| compound | symmetry | method | result |
|---|---|---|---|
| SiTe | Cmc2_1, #36 | r²SCAN+rVV10, an upper bound | depth of the polar well 10.5 meV per atom |
| MgCu2SiSe4 | Pmn2_1, #31 | r²SCAN, an upper bound | depth of the polar well 226.3 meV per atom |
| TlNaS2 | Pna2_1, #33 | r²SCAN+rVV10, an upper bound | depth of the polar well -19.9 meV per atom; barrier to reversing the polarisation 8.5 meV per atom |
| MnK2Br5 | I4mm, #107 | r²SCAN+rVV10, an upper bound | depth of the polar well 104.4 meV per atom; barrier to reversing the polarisation 104.4 meV per atom |